Computed values

compound & space group & theory & result \\
\hline
HfN$_3$W & Cmcm, orthorhombic & DFT-r2SCAN & D$_{calc}$ 12.74 g cm⁻³; atomization energy per atom 6.84 eV per atom; DOS at the Fermi level 0.248 per eV per atom \\
calcium iron hydride & Fm-3m, cubic & DFT-PBE & D$_{calc}$ 2.73 g cm⁻³; atomization energy per atom 3.03 eV per atom \\
thallium calcium bromide & Cmcm, orthorhombic & DFT-PBE & D$_{calc}$ 4.70 g cm⁻³; energy above the convex hull of competing phases -5 meV atom⁻¹; atomization energy per atom 3.21 eV per atom \\
Ac2CuIn & P4/mmm & DFT-r2SCAN & D$_{calc}$ 8.50 g cm⁻³; energy above the convex hull of competing phases 90 meV atom⁻¹; atomization energy per atom 3.63 eV per atom; DOS at the Fermi level 1.14 per eV per atom \\